Calculated properties

crystal; symmetry; theory; remark; mixing enthalpy with respect to P4/mmm Ti3CoRh2 and P4/mmm Ti3CuRh2 [meV atom⁻¹]
Ti6CoCuRh4; I4/mmm; HSE; doubtful: the cell and its end members may not have kept one structure; 1.341